{"formula": "ZrAg2In", "sg": "P4mm", "xc": "MS1", "computed band gap [eV]": 0.00}
{"formula": "Sc3In2GaN6", "sg": "P3m1", "case": "+3.38% shear strain between [1-100] and [0001]", "xc": "HSE", "computed band gap [eV]": 2.28}
{"formula": "KCdSbCl₆", "sg": "P312", "xc": "optPBE-vdW", "computed band gap [eV]": 3.42}
{"formula": "Ca₂MgSe₃", "sg": "Immm", "xc": "DFT-LDA", "computed band gap [eV]": 2.08}
{"formula": "InAl3P2As2", "sg": "P-4m2", "case": "+2% uniaxial strain along [110]", "xc": "HSE", "computed band gap [eV]": 1.98}
{"formula": "BaMg₂Ge₂", "sg": "I4/mmm", "xc": "BEEF-vdW", "computed band gap [eV]": 0.00}
{"formula": "BaAl₂Se₄", "sg": "Cccm", "xc": "DD-RSH-CAM", "computed band gap [eV]": 4.67}
{"formula": "SrCaY₂Au₄Zn₄", "sg": "C2/m", "case": "-2.4% biaxial strain parallel to (001)", "xc": "HISS", "computed band gap [eV]": 0.00}